{"compound": "elementary step CH3CH2I* → CH3CHI* + H* on O-covered Mo(110) with 10.7 preadsorbed O atoms per nm²", "system": "periodic surface cell of 1.12 square nanometres", "method": "optB88-vdW//rev-vdW-DF2", "remark": "not checked against measurements; the layer rearranges into a higher form than its reference, and a lower one may exist; an adsorbed state may be short-lived; the layer rearranges into a lower form than its reference; the layer has a lower arrangement that the search missed", "reaction energy relative to isolated adsorbed species, without coadsorbate interactions [eV]": 0.48}
{"compound": "ZrCl4/α-cristobalite SiO2(101) with 4.9 Si–H nm⁻²", "system": "associative (non-dissociative) adsorption at 0.61 nm⁻²", "method": "ωB97M-V//r2SCAN+rVV10", "remark": "not checked against measurements", "adsorption energy, negative when adsorption is favourable [eV]": -0.48}
{"compound": "a single W adatom on Cu(100) with Ag in a quarter of its top layer", "method": "transition-state theory on PBEsol with r2SCAN+rVV10's prefactor", "remark": "not checked against measurements; the adatom is metastable, as it's lower once it enters or rearranges the surface; the added element's arrangement is assumed; the prefactor is assumed, and may be tenfold off", "rate per path of the adatom exchange mechanism with a surface-layer atom at 25 °C [s⁻¹]": 7.4e+06, "rate per path of the adatom exchange mechanism with a surface-layer atom at 100 °C [s⁻¹]": 1e+08, "rate per path of the adatom exchange mechanism with a surface-layer atom at 250 °C [s⁻¹]": 2e+09, "rate per path of the adatom exchange mechanism with a surface-layer atom at 400 °C [s⁻¹]": 1e+10}
{"compound": "isolated Co(ads) at step B (triangular microfacet) of Ti(0001)", "method": "transition-state theory on PBEsol", "remark": "the same calculation in r2SCAN+rVV10 missed its lab check on barriers; the prefactor is assumed, and may be tenfold off; only a scale, as the barrier is under 3 kT", "hopping rate per path along the step edge, at its foot, at 400 °C [s⁻¹]": 2.2e+11}
{"compound": "C", "space_group": "Fd-3m", "system": "Au on C's site, net spin 2 μB at charge -1 and 1 μB at charge -2", "method": "DD-r2SCAN", "remark": "from an extrapolated curve; such barriers missed their lab check, and real ones can be far lower", "classical electron-capture energy barrier from the crossing of the configuration-coordinate curves, initial charge -1 [eV]": 0.74}
{"compound": "the reaction Ir(CH2CH)(C2H4)(acac)* → Ir(C2H4)(acac)* + CH2CH* on Ir(100)", "system": "acac: acetylacetonate", "method": "harmonic transition-state theory on optB88-vdW//rev-vdW-DF2", "remark": "the same calculation in rev-vdW-DF2 missed its lab check on barriers", "log10(kf/s⁻¹) at 200 °C": 5.2, "log10(kf/s⁻¹) at 300 °C": 6.7, "log10(kf/s⁻¹) at 400 °C": 7.7, "log10 of the reverse rate coefficient in s⁻¹ per surface site at 300 °C, for unit coverages of the reacting species": 3.2}
{"compound": "reaction SiCl4* → SiCl3* + Cl* on Si-terminated PtSi(011) (axes b < a < c) precovered with 5.7 Cl per nm²", "system": "periodic surface cell of 1.58 square nanometres", "method": "rev-vdW-DF2", "remark": "this method missed its lab check on clean surfaces' barriers; the surface itself rearranges; the barrier may be too high, as the path starts above the reactants' lowest state; the saddle has no imaginary mode on a rigid slab; the layer rearranges into a higher form than its reference, and a lower one may exist", "forward barrier Ea,fwd, referenced to the adsorbed reactant [eV]": 2.10}
{"compound": "alpha-aluminum oxide", "space_group": "No. 167", "system": "cadmium-for-aluminum substitution (Cd_Al), charge 0, spin 1/2, about C1 symmetry, nucleus: Cd with 6 O at 2.03 to 2.23 Å, part of the defect, 2.18 Å from the atom with the most spin", "method": "PBEsol on HSE06 geometries", "local spin population from Voronoi analysis [electrons]": 0.133}
{"compound": "a-In–Ga–Zn–O with cation ratio In:Ga:Zn = 1:4:1", "system": "quenched sample no. 4, free of defects", "method": "HSE06 ΔSCF on r2SCAN geometries", "remark": "such values missed their lab check; a learned potential made the glass", "offset of the average oxygen 1s minus indium 3d binding-energy difference from the crystalline In2O3 value [eV]": 0.18, "Δ(ΔBE) vs. crystalline β-Ga2O3 (mean O 1s BE minus mean Ga 2p BE) [eV]": -0.24, "offset of the average oxygen 1s minus zinc 2p binding-energy difference from the crystalline ZnO value [eV]": -0.25}
{"compound": "substitutional nitrogen impurity (N_O) in an amorphous oxide of Ga and Zn in the atomic ratio 1:2", "method": "DFT-r2SCAN", "remark": "a learned potential made the glass; not checked against measurements, and a related check on crystals missed", "standard deviation of the (+1/-1) charge transition level over sites [eV]": 0.25, "standard deviation σ of the site-resolved (+1/-1) charge-state transition levels referenced to the valence-band maximum [eV]": 0.28}
{"compound": "gaseous NiOCl", "system": "name: chlorooxonickel", "method": "binary-encounter-Bethe (BEB) theory on G0W0 levels//ωB97X-D3(BJ)", "remark": "not checked against measurements", "maximum of the total ionization cross section σ_ion(E) for electron collisions [Å²]": 7.94, "electron energy E_max at peak ionization cross section [eV]": 94}
{"compound": "c-boron arsenide", "system": "tantalum interstitial migration, path: the lowest for long-range travel, charge 0", "method": "DFT-HSE06", "remark": "a rival form or path lies close; not checked against measurements", "minimum eigenvalue of ΔPij = Pij(saddle) − ⟨Pij(ground state)⟩, averaged over orientations, P being the elastic dipole tensor (positive for expansion) [eV]": -9.4, "middle eigenvalue of ΔP = P_saddle − ⟨P_ground state⟩, with ⟨ ⟩ the average over orientations (positive for lattice expansion) [eV]": -1.8, "largest principal value of the saddle-point elastic dipole tensor relative to the orientationally averaged ground-state dipole tensor (positive for lattice expansion) [eV]": 32.3}
{"compound": "iridium oxide", "space_group": "No. 136", "system": "vacancy-mediated lithium diffusion, substitutional on the Ir site, paired with V_Ir", "method": "optB86b-vdW on r2SCAN geometries", "remark": "not checked against measurements; a structure wasn't relaxed in its final electronic state; activation energies built on it missed their lab check", "Em along [001] [eV]": 4.18, "upper-bound migration barrier for diffusion in the (110) plane [eV]": 4.46, "upper bound on the barrier to 3D long-range migration, Em [eV]": 4.99}
{"compound": "the reaction Si2Cl6* → 2 SiCl3* on Co/Si-terminated CoSi(100) precovered with 2.6 acac per nm²", "system": "1.56 nm² cell, acac: acetylacetonate", "method": "rev-vdW-DF2", "remark": "a lower path, on which other bonds change too, may exist", "stretched Si–Si distance of the dissociating bond in the transition state [Å]": 3.12, "imaginary frequency of the transition state (magnitude, rigid slab) [1/cm]": 117, "net atomic Bader charges summed over the adsorbate in the transition state [e]": -1.05, "ZPVE correction to the forward barrier height [eV]": -0.06}
{"compound": "homogeneous gas-phase protolytic reaction between Sn(CH3O)3(CH3) and CH3OH producing Sn(CH3O)4 and CH4", "method": "transition-state theory with Eckart tunneling on PW6B95-D3(BJ)//ωB97X-D3(BJ)", "remark": "the same calculation in ωB97M-V missed its lab check on rates", "log10(k∞/cm³ molecule⁻¹ s⁻¹) at 100 °C": -31.6, "log10(k∞/cm³ molecule⁻¹ s⁻¹) at 200 °C": -28.1, "log10(k∞/cm³ molecule⁻¹ s⁻¹) at 300 °C": -25.7, "log10(k∞/cm³ molecule⁻¹ s⁻¹) at 400 °C": -24.0}
{"compound": "interstitial N in the subsurface of Al/Ir-terminated IrAl(110)", "system": "least strongly bound atom of the N adlayer (5.9 nm⁻², 3 per cell), lowest-energy site at a depth of up to 2.15 Å, other adatoms remaining on the surface", "method": "r2SCAN+rVV10 on rescaled rev-vdW-DF2 geometries", "remark": "the same calculation in rev-vdW-DF2 missed its lab check on pure metals; the layer reconstructs the surface, and other reconstructions may be lower; reference state: metastable, as a structure with two adatoms bonded lies lower", "energy referenced to nitrogen adsorbed on the surface [eV]": 1.32}
{"compound": "hafnium nitride", "space_group": "No. 225", "system": "molybdenum on a hafnium site at a coherent twin boundary on (111) passing through the cation plane", "method": "DFT-r2SCAN", "remark": "not checked against measurements; the reference site may not be converged", "segregation energy at the site closest to the fault plane (negative = bound) [eV]": 0.659, "E_seg at the most stable site near the fault, negative for binding [eV]": 0.062, "change in fault energy per 1% of sites, estimated for a dilute random solid solution [mJ/m²]": 12.2}
{"compound": "amorphous In-Ga oxide (In:Ga = 2:1)", "system": "Ga atom (with a share of the trapped electrons; neighbours O at 1.90, 1.96, 2.02 and 2.07 Å; nearest metal In at 2.71 Å; 4.5 Å from the defect) at interstitial H (charge -1; as a hydroxyl; nearest metals Ga at 2.3 Å, Ga at 2.4 Å, In at 2.6 Å, In at 2.8 Å and Ga at 3.0 Å)", "method": "LAK ΔSCF on r2SCAN geometries", "remark": "not checked against measurements; a learned potential made the glass; it may ionize in a larger cell; metals trap two of the electrons, and in HSE06 such forms are almost never as stable as charge +1; includes a lasting rearrangement of the glass; without the cell's charged background, about 0.2 eV higher per unit of positive charge", "Ga 2p XPS binding energy shift vs. the mean over Ga atoms in the defect-free film [eV]": -0.49}
{"compound": "SiO2/Si3N4", "system": "N atom (bonded to 3 Si at 1.67 to 1.79 Å; 3.3 Å from the defect's centre; 4.1 Å into the amorphous Si3N4 from the interface) at a Si dangling bond (backed by three N) with B in place of the Si (charge 0; 6.6 Å into the amorphous Si3N4 from the interface) in a stack", "method": "r2SCAN ΔSCF on HSE06 geometries", "remark": "atoms' shifts narrowly missed their lab check; one small model of the interface", "N 1s core-level shift (CLS) referenced to the same atom in the defect-free cell [eV]": -0.03}
{"compound": "interstitial H in amorphous In-Zn oxide (In:Zn = 2:1)", "system": "mean over samples, Fermi level at the conduction band minimum, against ½H2", "method": "HSE06 (relaxed in HSE06)", "remark": "a learned potential made the glass; the activation energy is too high, to judge by measurements", "sum of the lowest formation energy and the long-range migration barrier, charge +1 [eV]": -0.21}
{"compound": "m-zirconium dioxide", "system": "niobium-for-zirconium substitution adjacent to a fluorine interstitial (Nb_Zr–F_i), charge -1, spin 1/2, about C1 symmetry, nucleus: Nb with 7 O at 1.97 to 2.39 Å, part of the defect and with the most spin", "method": "PBEsol on HSE06 geometries", "remark": "transition-metal guests' couplings missed their lab check; the orbital term is left out, and may be large", "anisotropic hyperfine constant b of ⁹³Nb (A∥ = a + 2b) [MHz]": -84.8}
{"compound": "aqueous oxidation of the Si-Si bond of Si(OH)-Si at a corner of a ten-atom cage cut from silicon and capped with H, as on a (111) face (a cluster model of silicon) by H2O2 with F⁻", "system": "3 more explicit waters, c(etchant) = 1 mol/L, etchant preassembled, oxidation in multiple steps", "method": "ωB97M-V/C-PCM//B3LYP-D4", "remark": "this method missed its lab check", "Gibbs energy change ΔG for forming the prereaction complex from the separated reactants at 25 °C [kJ/mol]": 10.7, "Gibbs free energy of the intermediate (adduct) relative to the separated reactants at 25 °C [kJ/mol]": 50.5, "ΔG(TS2) vs. separated reactants (Si–O formation, Si–Si and O–O scission, H transfer, 25 °C) [kJ/mol]": 66.7, "Gibbs free energy of the product complex relative to the separated reactants at 25 °C [kJ/mol]": -490.8}
{"compound": "a-In–Ga–Zn–O with cation ratio In:Ga:Zn = 3:1:1", "system": "In atom (bonded to 6 O; 3.95 Å from the defect) at an O vacancy with one H 2.7 Å away (charge -1; as H on metal; the missing O was bonded to 2 In and 1 Ga; the metals nearest to the vacant site are In at 1.5 Å, Ga at 1.7 Å, In at 2.9 Å, Zn at 3.2 Å and In at 3.3 Å)", "method": "LAK on r2SCAN geometries", "remark": "such values missed their lab check, which had only other elements; a learned potential made the glass; metals trap two of the electrons, and in HSE06 such forms are almost never as stable as charge +1; includes a lasting rearrangement of the glass", "¹¹⁵In C_Q [MHz]": 147}
{"compound": "reaction Ru(EtCp)(dmpd)* → Ru(CH3C(CH)CHC(CH2)CH3)(EtCp)* + H* on Ru(10-15) precovered with 1.2 (EtCp) per nm²", "system": "1.69 nm² cell, dmpd: 2,4-dimethylpentadienyl", "method": "rev-vdW-DF2", "TS C···H distance (bond cleavage) [Å]": 1.45, "imaginary frequency of the transition state (magnitude, rigid slab) [1/cm]": 836, "net atomic Bader charges summed over the adsorbate in the transition state [e]": -0.42, "ZPVE correction to the forward barrier height [eV]": -0.10}
{"compound": "Ge(100)-(2×1), with one OH and one H on each dimer, and every OH on the same side of the row", "system": "band of the antisymmetric Hf-N stretch of N bonded to two C and Hf (mixed with the rock of CH3 bonded to N; symmetric N-C stretch of CH3 bonded to N; one mode per cell) at the reacting site after the step O-H* + Hf(NMe2)4 → O-Hf(NMe2)3* + HNMe2, 1.3 nm² cell", "method": "DFT-PBEsol", "remark": "not checked against measurements; another conformer than in r2SCAN+rVV10; the product may have lower forms", "IR intensity per cell from the dynamic dipole normal to the surface [km/mol]": 1.4}
{"compound": "adsorbate-free Ta(110)", "system": "C atom (in C14H17Ru; bonded to H and 2 C, and to 2 Ta of the surface) of reacted Ru(EtCp)2 (split into C14H17Ru (on Ta) and H (on Ta)), adsorbate coverage of 0.81 per nm²", "method": "r2SCAN+rVV10", "remark": "other products may be lower", "C–H bond length [Å]": 1.10, "smallest bonded C–C distance [Å]": 1.44, "longest C–C bond length [Å]": 1.49, "minimum adsorbate–substrate bond length d(C–Ta) [Å]": 2.39, "length of the longest bond from carbon to surface tantalum [Å]": 2.46, "height z (z = 0 at the top heavy atom of the adsorbate-free surface) [Å]": 2.0}
{"compound": "HfB2", "space_group": "P6/mmm", "system": "Ti migration by the vacancy mechanism, on Hf's site, paired with a vacancy of Hf", "method": "RPBE on r2SCAN geometries", "remark": "not checked against measurements; activation energies built on it missed their lab check", "migration energy in the (001) plane [eV]": 6.02, "upper bound on the barrier to 3D long-range migration, Em [eV]": 8.43, "highest saddle-point energy for solute jumps, relative to the most stable solute–vacancy pair [eV]": 5.41}
{"compound": "β-Si3N4(0001) with 6.0 OH and 6.0 NH per nm²", "system": "Hf atom (in C12H33HfN4; bonded to 4 N, and to O of the surface) of reacted Hf(NEtMe)4 (turned into C12H33HfN4 (with H from the slab, on O)), coverage 0.67 per nm²", "method": "r2SCAN ΔSCF on r2SCAN+rVV10 geometries", "remark": "its lab check passed, but had no case like this; the surface is metastable, as it has a lower form; its calibration, in a metal, may not carry over; other products may be lower; less sure for a transition metal in a compound", "Hf 4f7/2 core-level binding energy (CLBE, from the surface's pre-adsorption vacuum level, aligned to one measured peak) [eV]": 21.37}
{"compound": "Al1 N2 Ti1", "space_group": "No. 141", "system": "helium interstitial (He_i), ground-state interstitial site, He with 2 Ti + 4 N + 2 Al nearest neighbours", "method": "DFT-r2SCAN", "q_Bader(He) [e]": -0.12, "He Bader volume [Å3]": 3.0}
{"compound": "an O vacancy with added 2 H near the interface of SiO2 on Si0.75Ge0.25(110) strained to Si", "system": "0.3 Å into the amorphous SiO2 from interface 1", "method": "DFT-r2SCAN", "remark": "one site in one model; one charge is only metastable; the same calculation in HSE06 missed its lab check", "trap energy ET − EV for the 0/-1 transition, with respect to the Si0.75Ge0.25 valence band [eV]": 3.31, "trap energy ET − EV for the 0/-2 transition, with respect to the Si0.75Ge0.25 valence band [eV]": 2.23, "trap energy ET − EV for the -1/-2 transition, with respect to the Si0.75Ge0.25 valence band [eV]": 1.16}
{"compound": "a-SiBCN containing 8 at.% H (Si28B24N54C8H10 cell)", "system": "reaction B-C + HBr → B-Br + H-C of one molecule with one B-C bond, single typical site: bond length 1.57 Å, B under attack with 2 N and 1 C neighbors, departing C with 2 B and 2 Si neighbors at 108°, 113° and 114° to the bond", "method": "transition-state theory on r2SCAN+rVV10", "remark": "not checked against measurements; the glass is a bond-switching model; other bonds change too; this glass's gap and easiest reactions may be those of defects; may be several orders of magnitude too high; no tunnelling or back reaction", "log₁₀ k (k in s⁻¹, from the reactant complex, 25 °C)": -9.5, "log10(r/s⁻¹) for the per-bond rate r at 25 °C and an equilibrium gas pressure of 1 bar": -56.0}
{"compound": "Si vacancy near the nitrided SiO2/4H-SiC interfaces on both polar faces", "system": "3.2 Å into 4H-SiC from interface 1, Si face (0001) of 4H-SiC against nitrided SiO2", "method": "DFT-r2SCAN", "remark": "one site in one model; the same calculation in HSE06 missed its lab check", "-2/-3 trap level above the valence band edge of 4H-SiC [eV]": 2.41}